DFT results

rutile TiO2 with 2 Al for Ti and 1 O vacancy in 24 formula units, lowest arrangement found, stress-free, space group Amm2, the ideal rutile cell's axes a ≤ b, single domain at 0 K and fixed strain
functional: LDA
remark: the same calculation in r2SCAN+rVV10 missed its lab check; functionals disagree on whether it's polar; the cell is polar, so this may be a frozen ferroelectric's response; undoped rutile TiO2 comes out much too soft
εr along c between E = −1 and +1 MV/cm: 195
field-induced polarization at 1 MV/cm along the c axis: 17.22 μC/cm²
Wst (1 MV/cm, E ∥ c): 7.32 J/cm³

InGaZnO4 in a low-density amorphous state at 5.53 g/cm³, O atom (bonded to 1 In and 2 Ga; 3.46 Å from the defect) at an O vacancy holding one H (charge +1; as H on metal; the missing O was bonded to 2 In and 1 Zn; nearest metals In at 2.1 Å, In at 2.1 Å, Zn at 2.7 Å, Zn at 3.6 Å and Zn at 3.6 Å)
functional: LAK on r2SCAN geometries
remark: such values missed their lab check; a learned potential made the glass
¹⁷O NMR quadrupolar coupling parameter C_Q: 5.12 MHz

dechlorination step TiCpCl3* + AlI2* → TiCpCl2* + AlClI2* on the Al termination of Al3Ti(110)
functional: harmonic transition-state theory on r2SCAN+rVV10//rev-vdW-DF2
remark: the same calculation in rev-vdW-DF2 missed its lab check on barriers; may include the slab's own magnetism; the program warned about an electronic state; the path may rise further; only an estimate, as no saddle converged
log10 of the forward reaction rate per site in s⁻¹ at unit coverages and 200 °C: 10.7
log10 of the forward reaction rate per site in s⁻¹ at unit coverages and 300 °C: 10.9
log10 of the forward reaction rate per site in s⁻¹ at unit coverages and 400 °C: 11.1
log10 of the backward rate constant in site⁻¹ s⁻¹ at 300 °C and unit coverages: 3.4

(benzene)(1,3-cyclohexadiene)ruthenium adsorbed on TiN(111), with a full layer of O in the places of the next N, and H on one O in three, coverage 1.08 × 10¹⁴ cm⁻², molecular state
functional: rev-vdW-DF2
remark: not checked against measurements; an idealized termination
adsorption energy, defined as E(adsorbate/surface) − E(surface) − E(free adsorbate): -0.82 eV

the aqueous cleavage of the Si-C bond of Si(OH)F2-CH3 (a cluster model of a low-k organosilicate) by water, 3 further explicit waters, in pure water, associative path
functional: PBE0-D3(BJ)/SMD//B3LYP-D4
remark: this method missed its lab check
ΔG of the reactant complex vs. separated reactants (25 °C): 12.3 kJ mol⁻¹
ΔG_TS1 relative to the sum of the isolated reactants (Si–O bond making, T = 25 °C): 47.8 kJ mol⁻¹
ΔGIM relative to the sum of the isolated reactants (adduct intermediate, T = 25 °C): 42.7 kJ mol⁻¹
second transition-state free energy at 25 °C for silicon–carbon bond cleavage with 2 hydrogen transfers, referenced to infinitely separated reactants: 159.9 kJ mol⁻¹
relative Gibbs energy of the post-reaction complex (25 °C, separated reactants as zero): -70.0 kJ mol⁻¹

elementary step PtO(acac)* → O* + Pt(acac)* over Pt(111), acac: acetylacetonate
functional: harmonic transition-state theory on rev-vdW-DF2
remark: this method missed its lab check on barriers
lg(k_fwd/s⁻¹) at 200 °C: 6.9
lg(k_fwd/s⁻¹) at 300 °C: 8.1
lg(k_fwd/s⁻¹) at 400 °C: 9.0
log10 of the backward rate constant in site⁻¹ s⁻¹ at 300 °C and unit coverages: 6.8

P at the Σ7 [-111] symmetric tilt boundary with a (321) boundary plane in bcc Mo, segregation site: most compressed Mo, boundary area per solute atom = 0.93 nm²
functional: r²SCAN
remark: this method missed its lab check
ΔE_seg (bulk Mo substitutional reference, negative = exothermic segregation): -1.67 eV

antipolar orthorhombic (Pbca) HfO2 with Si on 6.25% of the cation sites, with the dopants filling adjacent cation planes in turn, normal to the polar phase's c axis, relaxed lattice, Hf30Si2O64 simulation cell
functional: r²SCAN
remark: not checked against measurements
minimum pseudocubic lattice parameter: 5.003 Å
intermediate pseudo-cubic cell parameter: 5.060 Å
longest cell edge in the pseudocubic setting: 5.246 Å

Ge(100)-(2×1), with one Cl on each dimer atom, etch step Cl2(g) → Cl (on its neighbour Ge) + Cl (on the site's own Ge), with the surface's Ge-Ge (the named bond) parted (the first reaction of Cl2 near the Ge-Ge back bond of (*Ge)2GeCl2; once the site has reacted with 1 Cl2), 1.28 nm² cell
functional: r2SCAN+rVV10
remark: not checked against measurements; includes the strain of a crowded layer
adsorption energy before reaction (negative if bound): -0.22 eV
reaction energy from the separated reactants to the product: -2.25 eV

clean Cu(111), bis(ethylcyclopentadienyl)ruthenium adsorbed on a full inhibitor layer of ethanol (bound by EtOH → C2H5O* + ½ H2; 4.7 per nm²), simulation cell cross-section 1.48 nm²
functional: transition-state theory on optB88-vdW//r2SCAN+rVV10
remark: not checked against measurements; with estimated vibrations
log10 k_des (k_des in s⁻¹) for desorption of the intact molecule at 150 °C: 10.7
log10 k_des (k_des in s⁻¹) for desorption of the intact molecule at 250 °C: 12.1
log10 k_des (k_des in s⁻¹) for desorption of the intact molecule at 350 °C: 13.1

cubic Ir [Fm-3m, #225], B–vacancy complex, equilibrated vacancies, P_B2H6 = P_H2 = 1 bar, provided no compound phase forms
functional: PBEsol on rescaled r2SCAN geometries
remark: not checked against measurements
log10 of the boron solubility (atoms per host atom) at 100 °C: -14.4
log10 of the boron solubility (atoms per host atom) at 400 °C: -5.3

OH adsorbed on hydroxylated α-Al2O3(0001), with 15.3 bridging OH per nm², coverage 0.73 × 10¹⁴ cm⁻², molecular state
functional: HSE06-D3//r2SCAN+rVV10
remark: not checked against measurements; at best metastable, as a reacted form is lower in r2SCAN+rVV10
adsorption energy, defined as E(adsorbate/surface) − E(surface) − E(free adsorbate): -0.53 eV

gas-phase reaction SiCl(CH3)3 + Si(CH3)(OSiH3)3 → Si(CH3)4 + SiCl(OSiH3)3, second reactant: a molecular model of a methyl; surface modeled: a low-k organosilicate
functional: ωB97M-V//ωB97X-D3(BJ)
remark: not checked against measurements; another of the model's groups binds in the highest saddle, which may lie too low
298 K enthalpy of the transition structure for elementary step 1 of 2 on the singlet PES relative to infinitely separated reactants: 217.7 kJ mol⁻¹

Si [Fd-3m], in shear on (110) along [001], other stresses relaxed
functional: r²SCAN
remark: not checked against measurements
engineering shear strain γ at the ideal shear strength: 31.5 %

gas-phase ion-pair formation e⁻ + RuMeF → RuF⁺ + CH3⁻ + e⁻
functional: B2GP-PLYP-D3(BJ)//ωB97X-D3(BJ)
remark: not checked against measurements
thermodynamic threshold (T = 0 K): 10.73 eV

hydroxylated monoclinic ZrO2(-111) slab carrying 4.5 bridging OH groups per square nanometer, band of the bend of OH bonded to Hf and Zr (the 2nd highest in wavenumber of 3 such; one mode per cell) at the reacting site after the step O-H* + HfCl4 → O-HfCl3* + HCl, supercell cross-section 1.3 nm²
functional: r2SCAN+rVV10
remark: not checked against measurements; the product may have lower forms; less sure, as it couples to atoms that were held
infrared intensity per cell for polarization perpendicular to the surface: 0.0 km/mol